crystal  case  method  remark  net Ir GPC at 100 °C [atoms/nm²]
thermal atomic layer deposition of iridium on Ir(211) from alternating pulses of Ir(hfac)(CO)2 and N2H4  doses: 10 Pa for 2 s then 100 Pa for 10 s, with 5 s purges, hfac: hexafluoroacetylacetonate  a mean-field microkinetic model on rev-vdW-DF2 (worse than guessing on published processes)  this model missed its lab check; every site acts as a step edge in the model; the precursor already loosens a ligand as it lands; the model has no sink for the precursor's carbon, so any that stays limits growth; no growth of Ir, with solid C favoured; that may be false, as this functional puts deposition too far uphill; not yet steady  0.00